First-principles data

When tungsten replacing silicon in 3C-SiC in F-43m (3C polytype, charge +1, spin 1/2, about D2d symmetry, nucleus: Si with 4 C at 1.88 to 1.89 Å, 5.34 Å from the atom with the most spin, mean of 8 alike) is calculated with DD-PBE0 on HSE06 geometries (remark: the isotropic part lacks core polarization), the ²⁹Si Fermi contact term is -1.95 MHz and the ²⁹Si dipolar hyperfine coupling T (A∥ = a_iso + 2T) is -0.10 MHz.